Computed values

Calculations on Mn_Hf defect in a free-standing 1T-HfS₂ monolayer with dielectric-dependent range-separated hybrid r2SCAN yield a highest stable charge of 2 e and a lowest stable charge of -2 e.

With PBE0-D3(BJ)//ωB97X-D3(BJ), we obtain for the gas-phase reaction HfCpCl3 + SiCl(OSiH3)3 → HfCl4 + Si(OSiH3)3(cyclo[CHCHCHCHCH]) (second reactant: a molecular model of a chloride; surface modeled: silica) (remark: not checked against measurements) an activation enthalpy at 298 K (from separated reactants, singlet path) of 190.3 kJ/mol.

Calculations on a single N-for-O substitution in an amorphous oxide with cation composition In:Ga:Zn = 1:4:1 (O site, bond lengths before defect formation: 1.82 Å to Ga, 1.96 Å to Zn, 2.08 Å to In, ε_F at CBM, vs. ½N₂ and ½O₂) with HSE06 (remark: a learned potential made the glass; not checked against measurements, and a related check on crystals missed; one site in one model) yield a formation energy (charge +1) of 6.01 eV and a formation energy (charge -1) of 4.01 eV.

With r2SCAN ΔSCF on r2SCAN+rVV10 geometries, we obtain for an N atom (in C4H13N2Si; bonded to 2 C and Si; accepting an H bond from O) of the adsorbed product of the step O-H* + SiH(NMe2)3 → O-SiH(NMe2)2* + HNMe2 on amorphous SiO₂ with 4.1 OH groups/nm² (coverage = 0.69/nm2) (remark: its lab check passed, but had no case like this; one small patch, and a learned potential made the glass; the surface is metastable, as it has a lower form; the product may have lower forms) a core-level N 1s binding energy (from the vacuum level of the adsorbate-free surface, calibrated to one measured line) of 404.62 eV.

With RPBE on rescaled r2SCAN geometries, we obtain for a free-standing 4.04 nm thick (110) film of W in No. 229 (18-atomic-layer-thick film) a density of states at the Fermi level of 0.504 states/(eV atom).

Calculations on La on Si's site in zinc-blende GeSi in F-43m with r2SCAN with HSE06 band edges (remark: not converged with the cell's size; a charge may not be stable; unreliable, as a larger cell changes the relaxation energy greatly; this method missed its lab check on levels) yield a mean phonon energy (hole capture at charge -1) of 19 meV.

With rev-vdW-DF2, we obtain for the reaction Si(CH3)2(OC(CH3)(CHC(CH3)(O)))* → Si(CH3)(OC(CH3)(CHC(CH3)(O)))* + CH3* on Ru(0001) (remark: not checked against measurements) a reaction energy (each species adsorbed separately) of -0.45 eV.

Calculations on h-BN-like GaN with 6.25% Hf and 2.08% compensating vacancies on the cation sublattice, constrained to be planar (0 GPa, Ga₄₄Hf₃N₄₈ quasirandom supercell, single configuration) with HSE06 on r2SCAN+rVV10 geometries (remark: not checked against measurements) yield a highest filled level relative to the wurtzite phase's (aligned at the anions) of -0.41 eV and a lowest empty level relative to the wurtzite phase's (aligned at the anions) of -0.03 eV.

Calculations on the gas-phase reaction cyclo[CH(SiI3)CHCHCHCH] → cyclo[CHCHCHCHCHI] + SiI2 with transition-state theory on PBE0-D3(BJ) with Lindemann falloff (remark: the same calculation in ωB97M-V missed its lab check on main-group rates; the saddle lies below the separated products) yield a log10 of the rate constant in s⁻¹ (300 °C, in 100 Pa of N2) of -9.1.

Calculations on the AsBr₃ + O⁺ + 2e⁻ channel in the electron ionization of gas-phase AsOBr₃ with ωB97M-V//ωB97X-D3(BJ) (remark: not checked against measurements) yield a thermochemical threshold energy at 0 K of 16.70 eV.

With harmonic transition-state theory on r2SCAN+rVV10//rev-vdW-DF2, we obtain for the dissociation of adsorbed SiH₂I₂ into adsorbed SiH₂I and I on the Co/Si-terminated CoSi(100) surface (remark: the same calculation in rev-vdW-DF2 missed its lab check on barriers; it probably has a faster way to split; the slab's lower magnetic state isn't used) a log10 of the backward rate constant in s⁻¹ (300 °C, per site at unit coverages) of 6.1 and a log10 of the reaction probability per collision from the gas (300 °C) of 0.0.

With ωB97M-V//ωB97X-D3(BJ), we obtain for the gas-phase ligand-exchange reaction NbF₅ + SiH₂Cl₂ → NbClF₄ + SiH₂ClF (remark: not checked against measurements) an activation enthalpy at 298 K (from separated reactants, singlet path) of 38.0 kJ/mol.